First-principles data

| Formula | Symmetry | Case | Theory | Remark | Result |
|---|---|---|---|---|---|
| a-GaZnO (Ga:Zn = 2:1) | - | O atom (neighbours Ga at 1.81 Å (which has 4 O), Ga at 1.85 Å (4 O), Ga at 2.17 Å (4 O); 2.59 Å from the defect) at an O vacancy holding one H (charge -1; as H on metal; the missing O was bonded to 3 Ga; nearest metals Ga at 1.4 Å, Ga at 1.6 Å, Ga at 2.2 Å, Ga at 3.4 Å and Zn at 3.4 Å) | LAK ΔSCF on r2SCAN geometries | not checked against measurements; a learned potential made the glass; metals trap two of the electrons, and in HSE06 such forms are almost never as stable as charge +1; without the cell's charged background, about 0.2 eV higher per unit of positive charge | EB(O 1s) − ⟨EB(O 1s, defect-free film)⟩ -0.17 eV |
| a-In–Ga–Zn–O with cation ratio In:Ga:Zn = 1:2:1 | - | O atom (of a hydroxyl; neighbours Ga at 1.95 Å (which has 3 O), In at 2.14 Å (6 O); H at 1.008 Å; 1.01 Å from the defect) at interstitial H (charge -1; as a hydroxyl; nearest metals Ga at 2.4 Å, In at 2.5 Å, Ga at 2.8 Å, Ga at 2.9 Å and In at 3.0 Å) | HSE06 ΔSCF on r2SCAN geometries | a learned potential made the glass; it may ionize in a larger cell; metals trap two of the electrons, and in HSE06 such forms are almost never as stable as charge +1; includes a lasting rearrangement of the glass; without the cell's charged background, about 0.2 eV higher per unit of positive charge | EB(O 1s) − ⟨EB(O 1s, defect-free film)⟩ 0.67 eV |
| reduced-density amorphous InGaZnO4 (ρ = 5.24 g cm⁻³) | - | O atom (neighbours Zn at 1.87 Å (which has 3 O), Zn at 1.98 Å (4 O), Zn at 2.08 Å (4 O), In at 2.20 Å (3 O); 2.55 Å from the defect) at an O vacancy (charge 0; the missing O was bonded to 3 In and 1 Zn; nearest metals In at 1.5 Å, In at 2.0 Å, Zn at 2.8 Å, In at 2.8 Å and In at 3.3 Å) | HSE06 ΔSCF on r2SCAN geometries | not checked against measurements; a learned potential made the glass | EB(O 1s) − ⟨EB(O 1s, defect-free film)⟩ 0.00 eV |
| anatase TiO2 | I4_1/amd, no. 141 | N substituting for O, charge -1, atom: O with 3 Ti at 1.89 to 2.12 Å, 4.0 Å from the defect | r2SCAN ΔSCF | such values missed their lab check | change in oxygen 1s binding energy from its perfect-crystal value -0.21 eV; initial-state term of ΔEB(O 1s) (defective minus perfect crystal) -0.19 eV; final-state contribution to the O 1s core-level shift relative to the perfect crystal -0.02 eV |
| low-cristobalite SiO2 (101) facet carrying trimethylsilyloxy groups at 2.4/nm² and OH at 2.4/nm² | - | O atom (in CO2; bonded to C, and to Si of the surface; accepting an H bond from O) of reacted CO2 (turned into C2H3O2 (with CH3 from the slab, on Si)), surface concentration Γ = 0.61 nm⁻² | HSE06 ΔSCF on r2SCAN+rVV10 geometries | not checked against measurements; one of several forms of this termination; other products may be lower | O 1s BE shift (reference: O attached to C in CO2 vapor) -3.41 eV |
| amorphous ZrO2 on amorphous SiO2 | - | O atom (bonded to 1 Si at 1.62 Å and 2 Zr at 2.18 to 2.23 Å; 0.6 Å into the amorphous SiO2 from the interface) in a stack | r2SCAN ΔSCF on HSE06 geometries | atoms' shifts narrowly missed their lab check; one small model of the interface; includes this model's interface dipole | EB − ⟨EB⟩ for O 1s (average taken inside the amorphous ZrO2) 0.88 eV |
| amorphous In-Zn oxide (In:Zn = 2:1) | - | O atom (neighbours Zn at 2.00 Å (which has 4 O), Zn at 2.02 Å (5 O), In at 2.11 Å (6 O), In at 2.19 Å (6 O)), defect-free, quenched sample 1 | HSE06 ΔSCF on r2SCAN geometries | not checked against measurements; a learned potential made the glass | EB(O 1s) − ⟨EB(O 1s, defect-free film)⟩ -0.13 eV |
| clean β-Si3N4(0001) slab | - | O atom (in O2; bonded to O, and to N of the surface) of reacted O3 (split into O (on Si) and O2 (on N and Si)), surface concentration Γ = 0.67 nm⁻² | r2SCAN ΔSCF on r2SCAN+rVV10 geometries | not checked against measurements; the surface is metastable, as it has a lower form; other products may be lower; less sure, as electrons probably drifted into a level that the hole pulls down | O 1s core-level shift (CLS) from O bonded to O in the free O3 molecule -3.03 eV; final-state relaxation contribution to the O 1s chemical shift referenced to O bonded to O in the free O3 molecule -3.38 eV |